Computed values

| formula | symmetry | case | theory | result | measured |
|---|---|---|---|---|---|
| TaNbSb2 | Imm2 | - | PBE | mass density 10.04 g/cm3; avg. NN distance rNN 2.801 Å; unit-cell edge length a 3.729 Å; unit-cell edge length b 3.752 Å; cell length c 12.23 Å; average Sb-site bond length (6 nearest neighbors) 2.813 Å | - |
| GePb3C6 | Cm | - | PBE | mass density 7.152 g/cm3; avg. NN distance rNN 1.818 Å; unit-cell edge length a 20.88 Å; unit-cell edge length b 2.722 Å; cell length c 6.276 Å; conventional unit cell angle β 94.00 deg | - |
| CSi2 | Imm2 | - | r2SCAN | mass density 2.926 g/cm3; avg. NN distance rNN 1.978 Å; unit-cell edge length a 3.209 Å; unit-cell edge length b 10.08 Å; cell length c 4.783 Å; average C-site bond length (4 nearest neighbors) 1.929 Å | - |
| NiAl2O4 spinel | - | ε_[110] = +0.75%, uniaxial | PBEsol | mass density 4.457 g/cm3; avg. NN distance rNN 1.915 Å; shortest O–neighbor distance in the first coordination shell 1.910 Å; longest O–neighbour distance in the first coordination sphere 1.942 Å; mean transverse strain ε_trans -0.290 % | unstrained NiAl2O4 (spinel, Fd-3m): density 4.45 g/cm³ |
| Mn3NiN | Pm-3m | ε_[001] = -0.75%, uniaxial | PBEsol | mass density 7.633 g/cm3; avg. NN distance rNN 2.013 Å; shortest Mn–neighbor distance in the first coordination shell 1.851 Å; longest Mn–neighbour distance in the first coordination sphere 1.868 Å; mean transverse strain ε_trans 0.200 % | - |
| HfReS3Se | P3m1 | - | PBE+D3(BJ) | mass density 7.492 g/cm3; avg. NN distance rNN 2.486 Å; unit-cell edge length a 3.397 Å; cell length c 11.97 Å; average Hf-site bond length (6 nearest neighbors) 2.576 Å | - |
| Te | Pm-3m | -1.5% (110) biaxial strain | PBEsol | mass density 6.866 g/cm3; avg. NN distance rNN 3.104 Å; shortest Te–neighbor distance in the first coordination shell 3.104 Å; longest Te–neighbour distance in the first coordination sphere 3.154 Å; (110) out-of-plane strain 1.631 % | unstrained Te (metallic, P3121): density 6.25 g/cm³ (293 K) |
| BiNO4 | I41/amd | - | PBE | mass density 6.334 g/cm3; avg. NN distance rNN 1.564 Å; unit-cell edge length a 7.150 Å; cell length c 5.887 Å; average Bi-site bond length (8 nearest neighbors) 2.458 Å | BiNO4 (phase not stated): density 4.93 g/cm³ (298 K) |